Simulation summary

formula, symmetry, case, functional, remark, net spin moment [μ_B/atom], measured
rhombohedral BiFeO3, -, (0001) plane strained biaxially by -3%, DFT-r2SCAN, -, 0.0, "BiFeO3 (perovskite): saturation moment per atom = 0.01 μB (in a saturating field, 5 K, weak ferromagnetism of canted antiferromagnet, epitaxial film, SQUID magnetometry)"
Ru-Ti-Al compound RuTiAl, "I4mm, #107", under +2.25% shear between [110] and [001], LAK, -, 0.3, -
chromium aluminum sulfide (CrAlS3), "Cmc21, #36", -, DFT-HSE06, -, 0.6, -
CoNiAgIr, Pmm2, on the lattice of CoNiAgCu, DFT-PBEsol, -, 0.6, -
Mn-Fe compound Mn5Fe, "Cmmm, #65", -, DFT (LDA), "doubtful: the run may have ended in a false, metastable or unconverged electronic or spin state", 0.0, -
Ru-Co-Ni compound Ru2CoNi2, "C2/m, #12", -, DFT-r2SCAN, -, 0.7, -
Mg-Sc-Co compound MgScCo4, "F-43m, #216", -, OFR2, -, 0.8, -
manganese cobalt phosphide (MnCoP4), "P2/m, #10", -, PBEsol+SOC, -, 0.1, -
strontium manganese oxide (Sr2MnO3), "Immm, #71", uniaxial strain ε = -1% along [010], r2SCAN+rVV10, -, 0.6, -
Co2AlGe, P4/mmm, on the lattice of Co2AlSi, PBEsol+SOC, -, 0.3, -
Ti-Cu-Zn compound Ti2CuZn, "Cmmm, #65", -, r2SCAN+rVV10, -, 0.4, -
Mo-Pt-Co compound MoPt2Co, "P4/mmm, #123", -, DFT-HSE06, -, 0.6, -
Co-Cu-Ag-Al compound Co4CuAgAl2, "Cmmm, #65", -, DFT (LDA), -, 0.5, -
zinc lanthanum vanadium oxide (ZnLa2VO6), "R-3, #148", -, MS-PBEl, -, 0.1, -
hafnium zirconium molybdenum selenide (Hf2ZrMoSe8), "C2/m, #12", -, DFT-HSE06, not the ground state, 0.2, -
Mn-Ni compound MnNi7, "Fm-3m, #225", (001) plane strained biaxially by -0.75%, TM, -, 1.0, -
sodium erbium selenide (NaErSe2), "R-3m, #166", -, DFT-r2SCAN, -, 0.8, -
Pd-Ni-Al compound PdNi2Al, "P4/mmm, #123", P = 7.5 GPa, v2-sregTM, -, 0.2, -
LaMnAsO6, "P312, #149", -, r2SCAN+rVV10, -, 0.3, -
magnesium vanadium fluoride (MgV2F6), "C2/m, #12", -, rVV10, not the ground state, 0.7, -
Ti-Co-Ag compound TiCo4Ag3, "I4/mmm, #139", -, SOGGA, -, 0.6, -
MnGa2Se4, I-4, "-3.6% biaxial strain in the (001) plane, other dimensions held", mBJ, -, 0.7, -
zirconium niobium rhenium sulfide (ZrNb2ReS8), "P3m1, #156", "(0001) in-plane biaxial strain of +1.6%, no out-of-plane cell relaxation", HSE06+D3(BJ), -, 0.1, -
lithium manganese tin selenide (Li2MnSnSe4), "I-4, #82", (001) plane strained biaxially by -1.5%, RS-DDH, -, 0.0, -